First-principles data

| Formula | Space group | Case | Functional | Remark | Result | observed |
|---|---|---|---|---|---|---|
| Hf2IrPdSnAs | R3m | - | DFT-r2SCAN | - | magnetization M 0.00 μB per atom | - |
| Mg11BeSi12SbAs23 | P1 | - | r2SCANh | - | mass density 3.68 g/cm³; energy relative to the most stable decomposition products 21 meV/atom | - |
| Mg₃₁BeSe₃₂ | P4̄3m | element: Be | r2SCAN, harmonic | - | lowest zone-centre optical mode frequency calculated with r2SCAN (negative if imaginary) 58 cm⁻¹; highest zone-centre mode frequency from r²SCAN, neglecting LO–TO splitting 418 cm⁻¹; lowest wavenumber of the cell-doubling phonons calculated with r2SCAN (negative if imaginary) 43 cm⁻¹; max. imag. phonon freq. (r2SCAN, listed as negative, 0 if none) 0 cm⁻¹; maximum phonon wavenumber at the r2SCAN level 423 cm⁻¹; mode-averaged phonon frequency ω_avg from the r2SCAN meta-GGA 194 cm⁻¹ | - |
| Mo₂GeN | P6̄m2 | - | DFT-r2SCAN | - | heat of formation -0.15 eV/atom | - |
| HgInP2 | P-4m2 | - | r2SCAN+rVV10 | - | atomic volume 25.0 Å3/atom | - |
| As₂Te₂Se | R3̄m | (0001) facet | band alignment in G0W0 (on r2SCAN's bands) | - | ionization energy (G0W0) 5.24 eV; depth of the G0W0 conduction band minimum below the vacuum level at the most stable surface 4.56 eV | - |
| Cs₃Be₂AsS₂ | C2/m | - | HSE06+D3 | - | computed smallest direct band-gap energy E_g,dir 2.84 eV; computed E_g (with SOC) 2.64 eV; mass density 4.34 g/cm³; energy relative to the most stable decomposition products 55 meV/atom | - |
| LiTiO(AsO4) | Pnma | - | DD-r2SCANH with spin-orbit coupling | - | DD-r2SCANH minimum direct gap minus fundamental gap 0.17 eV | - |
| HfTaNb₄Ge₆Sb₅Te | P4mm | - | DFT-r2SCAN | - | atomic volume 19.5 Å3/atom | - |
| Cu₂Mo₃Se₄ | P1̄ | - | DFT-r2SCAN | - | K_0 52 GPa | - |
| wurtzite CdS | P6₃mc | - | r2SCAN+rVV10 | - | heat of formation -0.79 eV/atom | formation enthalpy -144 kJ/mol (298 K) |
| ordered TaGa₀.₅Al₀.₅ | P4mm | - | DFT-r2SCAN | - | heat of formation -0.04 eV/atom | - |
| Ba2NiTiO6 | P-3m1 | - | r2SCAN+U | - | magnetization M 0.00 μB per atom | - |
| Cd3SiO4F2 | Cmc21 | - | DFT-HSE06 | - | heat of formation -2.02 eV/atom | - |
| NiV2O6 | C2/m | (001) surface | r2SCAN+U+rVV10 | - | ionisation energy I at the semilocal level 7.07 eV; EA (semi-local DFT) 4.55 eV | - |
| Nd₃Os₄Ge₁₃ | Pm3̄n | (111) facet | DFT-r2SCAN | - | surface energy σ 1.36 J/m^2 | - |
| Ni₄GeB | Pnma | (114) facet, spin polarization neglected | DFT-r2SCAN | - | electron work function 5.02 eV | - |
| TlAg₁₆Ga₇B₈O₃₂ | P1 | - | r2SCANh | - | computed band gap E_g 1.45 eV | - |
| LiCa7Te8F48 | R3m | - | r2SCAN0 | the magnetic order is undecided | magnetization M 0.02 μB per atom | - |
| Hf3ZrO | Cm | (110) surface | DFT-r2SCAN | - | surface energy σ 2.10 J/m^2 | - |
| WMo₂C₂O₂ | R3̄m | (112̄0) facet | DFT-PBEsol | - | electron work function 4.75 eV | - |
| SrCe(AsO₄)₂ | I4̄m2 | - | DFT-r2SCAN | - | mass density 4.91 g/cm³; energy relative to the most stable decomposition products 8 meV/atom; cohesive energy 5.22 eV/atom | - |
| Mg₂HgS₃ | Cmc2₁ | - | r2SCAN+rVV10 | - | modulus of rigidity 18 GPa; modulus of elasticity 49 GPa | - |
| BaSc₃InON | P4/nmm | - | DFT-r2SCAN | - | magnetization M 0.00 μB per atom | - |